Calculated properties

tantalum at the Σ11 (332)[1-10] symmetric tilt boundary of body-centered cubic Mo, 1 solute atom per 0.93 nm² by PBEsol (remark: only its sign in r2SCAN was checked against measurements) -> solute-induced change in the work of separation per solute atom in the Rice-Wang model, solute staying where cleavage leaves it (negative = embrittling) 0.23 eV
Co solute at the (11-24)[1-100] symmetrical tilt grain boundary in hcp Ru, 1 solute atom per 0.65 nm² by PBEsol (remark: only its sign in r2SCAN was checked against measurements) -> change in ideal work of separation per segregant atom, Rice-Wang thermodynamic model, segregant at its most favourable site on either fracture surface (negative if embrittling) -0.23 eV